Simulation summary

| formula | system | method | remark | electromechanical coupling factor kt² [%] |
|---|---|---|---|---|
| wurtzite-type GaN with calcium substituted on 16.7% and zirconium on 16.7% of the cation sites | (0001) film, in-plane biaxial strain +2%, a single quasi-random Ga₃₂Ca₈Zr₈N₄₈ configuration | DFT (PBEsol) | not checked against measurements | 13.5 |
| Mg-doped wurtzite ZnS with Mg on 25% of cation sites | σ = 0, single SQS configuration, Zn₃₆Mg₁₂S₄₈ | DFT (r2SCAN) | not checked against measurements | 0.9 |
| wurtzite GaN with P on 2.08% of the anion sites | stress-free, Ga48PN47 cell | DFT-LDA | not checked against measurements | 1.5 |
| Mn-doped wurtzite ZnO with Mn on 25% of cation sites | σ = 0, single SQS configuration, Zn₃₆Mn₁₂O₄₈ | hybrid DFT (HSE06) | not checked against measurements; an electronic state is unsure | 8.0 |